Calculated properties

Calculations on N$_2$O(ads) on Mo(110) with an initial EtCp coverage of 2.3 per nm² (1.75 nm² surface supercell) with rev-vdW-DF2 (remark: an adsorbed state may be short-lived; it may split as it lands) yield a shortest bond from adsorbate N to surface Mo of 2.04 Å, a shortest bond from adsorbate O to surface Mo of 2.01 Å, a N-N bond length within the adsorbate of 1.35 Å and a N-O bond length within the adsorbate of 1.47 Å.